Simulation summary

At the r2SCAN+rVV10 level, the reaction [C4H9S]* + AlCl3 → Cl* + [C4H9S]AlCl2* at a full inhibitor layer of butanethiol (bound by BuSH → C4H9S* + ½ H2; 5.7 per nm²), less one molecule per cell, on bare Ru(0001) (1.57 nm² cell) (remark: not checked against measurements) shows an adsorbed-product state energy with respect to the isolated reactants of -1.50 eV.
According to RPBE//rev-vdW-DF2, CCC* dissociation into C2* and C* on the Si-terminated Mo₅Si₃(110) surface (remark: not checked against measurements) has a reaction energy relative to isolated adsorbed species, without coadsorbate interactions of 1.43 eV.
According to rev-vdW-DF2, MoF₆* → MoF₅* + F* on Mo(110) (remark: this method puts whole depositions too far uphill; an adsorbed state has a lower form, perhaps behind a barrier) has a reaction energy relative to isolated adsorbed species, without coadsorbate interactions of -1.88 eV.
According to rev-vdW-DF2//r2SCAN+rVV10, the etch step (*Si)2SiF2 + H2O(g) → (*Si)SiF2(OH) + *SiH (H2O breaking the Si-Si back bond; once the site has reacted with 1 F2) on Si(111), with one F on each top Si atom (1.15 nm² cell) (remark: not checked against measurements; an adsorbed atom starts beneath the surface; other bonds change too) has an energy of the product state with respect to the non-interacting reactants of -0.77 eV.
According to HSE06-D3(BJ)//r2SCAN+rVV10, the reaction Cl* + H* → HCl(g) (recombinative desorption) at neighbouring atoms of two dimers in one row (Si-Cl and Si-H) on otherwise clean Si(001)-2×1 with one Sn atom substituted at the nearest equivalent top-layer site that is not bonded to the site (2.36 nm² supercell) (remark: not checked against measurements; a state with two lone dangling bonds may have a lower, spin-polarized form) has a ΔE to the non-interacting products (reaction energy) of 2.64 eV, a reaction energy to the adsorbed products, before desorption of 2.21 eV and an energy needed to release the adsorbed product into the gas phase of 0.44 eV.
At the RPBE//rev-vdW-DF2 level, AlBr₃* dissociation to AlBr₂* + Br* on the Al₃Sc(111) surface exposing both Al and Sc (remark: this method puts whole depositions too far uphill) shows a reaction energy relative to isolated adsorbed species, without coadsorbate interactions of -0.23 eV.
According to RPBE//rev-vdW-DF2, the reaction Pt(MeCp)(CH3)* → Pt(CH3)* + (MeCp)* on Pt(111) (remark: this method puts whole depositions too far uphill) has a reaction energy relative to isolated adsorbed species, without coadsorbate interactions of -0.19 eV.
At the rev-vdW-DF2 level, the reaction CH3N(CH3)CH2CHN(CH3)CH3* → CH3N(CH3)CH2CHN(CH2)CH3* + H* on Si-terminated NiSi2(111) (remark: not checked against measurements) shows a reaction energy relative to isolated adsorbed species, without coadsorbate interactions of 0.22 eV.
At the r2SCAN+rVV10 level, the reaction Mo(MeCp)(CO)2(NO) → O* + C8H7MoNO2* (Mo(MeCp)(CO)2(NO) = dicarbonyl(methylcyclopentadienyl)(nitrosyl)molybdenum) at a full inhibitor layer of (dimethylamino)trimethylsilane (bound by SiMe3(NMe2) → SiC5H14N* + ½ H2; 2.0 per nm²) on clean (110) surface of tungsten (surface cell area 1.48 nm²) (remark: not checked against measurements; the inhibitors move aside, over an unknown barrier) shows an adsorbed-product state energy with respect to the isolated reactants of -4.91 eV.
At the r2SCAN+rVV10 level, the reaction SiH2* → SiH* + H* (decomposition of an adsorbed fragment; the group's H moves to a surface Ge atom that is bonded to its site) bridging neighbouring atoms of two dimers in one row (Ge and Ge) on otherwise clean Ge(001)-2×1, strained by +1.5% in its plane (2.64 nm² cell) (remark: not checked against measurements; a state with two lone dangling bonds may have a lower, spin-polarized form) shows a reaction energy (ΔE_rxn) of 0.30 eV.
At the rev-vdW-DF2//r2SCAN+rVV10 level, the reaction O-H* + GeH4 → O-GeH3* + H2 on amorphous Al₂O₃ surface bearing 7.2 OH groups per nm² (surface cell area 1.11 nm²) (remark: not checked against measurements; one patch of a glass that a learned potential made; other bonds change too; the slab has a lower form) shows an adsorbed-product state energy with respect to the isolated reactants of -0.24 eV, a reaction energy from the separated reactants to the separated products of -0.16 eV and an energy cost of desorbing the volatile by-product of 0.07 eV.
According to optB88-vdW//rev-vdW-DF2, the elementary step CH₃F* → CH₃* + F* on the Si-terminated (011) surface of MnP-type RhSi (axes b < a < c) (remark: not checked against measurements) has a reaction energy relative to isolated adsorbed species, without coadsorbate interactions of -2.64 eV.
At the rev-vdW-DF2 on r2SCAN+rVV10 geometries level, the reaction Mg-O + H2O → Mg-OH + H-O of one molecule with one Mg-O bond in non-crystalline CaMgSi₂O₆ (at one 2.02 Å bond picked for a low transition state and for a low product, with the attacked Mg bonded to 5 O, and the leaving O to 1 Si, 1 Mg and 1 Ca at angles of 88° and 118° to the bond) (remark: the same calculation in r2SCAN+rVV10 missed its lab check on reaction energies; a learned potential made the glass; other bonds change too; the search is unsure in glasses with a metal; the attacked bond doesn't fully break; includes a lasting rearrangement of the glass) shows a reaction energy relative to the gas-phase molecule and the pristine glass (negative = exothermic) of -1.13 eV.
At the r2SCAN+rVV10//rev-vdW-DF2 level, the reaction Mo((CH3)3CN)(N(CH3)2)2* → Mo(N(CH3)2)2* + (CH3)3CN* on Si-terminated Mo3Si(110) (remark: this method puts whole depositions too far uphill) shows a reaction energy relative to isolated adsorbed species, without coadsorbate interactions of -0.61 eV.
At the rev-vdW-DF2 level, NiI₂* → NiI* + I* on Ni(111) (remark: this method puts whole depositions too far uphill) shows a reaction energy relative to isolated adsorbed species, without coadsorbate interactions of 0.26 eV.
At the RPBE//rev-vdW-DF2 level, CH₃CH₂OH* → CH₃CH₂O* + H* on Co(0001) (remark: not checked against measurements) shows a reaction energy relative to isolated adsorbed species, without coadsorbate interactions of -0.57 eV.
According to rev-vdW-DF2, Al(CH₃)ClF* dissociation to Al(CH₃)Cl* + F* on the IrAl(110) surface exposing both Al and Ir (remark: this method puts whole depositions too far uphill) has a reaction energy relative to isolated adsorbed species, without coadsorbate interactions of 0.81 eV.
According to RPBE//rev-vdW-DF2, RhCl₃* + Al* → RhCl₂* + AlCl* on Rh(111) (remark: this method puts whole depositions too far uphill) has a reaction energy relative to isolated adsorbed species, without coadsorbate interactions of -1.29 eV.
At the r2SCAN on r2SCAN+rVV10 geometries level, the reaction Si-H + H2O → Si-OH + H2 of one molecule with one Si-H bond in silicon-rich hydrogenated amorphous silicon nitride (SiN:H) with 13% H (modelled as Si52N56H16) (lowest found in a search over such bonds) (remark: the same calculation in r2SCAN+rVV10 missed its lab check on reaction energies; the glass is a bond-switching model) shows a reaction energy E_rxn (w.r.t. the isolated molecule and bare glass, by-product outgassed, negative if downhill) of -1.26 eV.
According to r2SCAN+rVV10//rev-vdW-DF2, the surface reaction Co(TMEDA)Cl₂(ads) + AlCl₂(ads) → Co(TMEDA)Cl(ads) + AlCl₃(ads) on CoAl(110) with Al/Co termination (tmeda: tetramethylethylenediamine) (remark: this method puts whole depositions too far uphill; the energy of spin polarization is rev-vdW-DF2's; the slab's lower magnetic state isn't used) has a reaction energy relative to isolated adsorbed species, without coadsorbate interactions of -0.50 eV.
At the rev-vdW-DF2//r2SCAN+rVV10 level, the reaction hexyne → C6H10* (in which its C bonds to the surface's O; hexyne = 3-hexyne) on hydroxylated ZrO₂(1̄11) in the monoclinic phase, with 4.5 bridging OH/nm² (surface cell area 1.33 nm²) (remark: not checked against measurements) shows an adsorbed-product state energy with respect to the isolated reactants of -0.31 eV.
According to RPBE//rev-vdW-DF2, Ta(CH₃CH(CH₂)CH₃)Br₄* + H* → TaBr₄* + CH₃CH(CH₃)CH₃* on the Al-terminated Al₃Ta(110) surface (remark: this method puts whole depositions too far uphill) has a reaction energy relative to isolated adsorbed species, without coadsorbate interactions of -1.89 eV.
According to r2SCAN+rVV10, the reaction Si-O + H2O → Si-OH + H-O of one molecule with one Si-O bond in densified a-SiO₂ (one scissile bond of 1.65 Å selected for a low-lying transition state, with 4 O around the target Si and 2 Si around the leaving O, whose other bond is at 123° to it) (remark: this method missed its lab check on reaction energies; the glass is a bond-switching model) has a reaction energy relative to the gas-phase molecule and the pristine glass (negative = exothermic) of -0.90 eV.
At the r2SCAN+rVV10 level, the reaction Si-C + H2O → Si-OH + H-C of one molecule with one Si-C bond in hydrogenated amorphous silicon carbonitride (a-SiCN:H, 39 at.% H, Si₃₆N₂₂C₂₈H₅₄ cell) (attack on one representative Si center with 1 H, 1 N and 2 C neighbors, breaking its 1.85 Å bond to C with 1 H and 3 Si neighbors at 106°, 110° and 116° to that bond) (remark: this method missed its lab check on reaction energies; the glass is a bond-switching model) shows a reaction energy relative to the gas-phase molecule and the pristine glass (negative = exothermic) of 0.44 eV.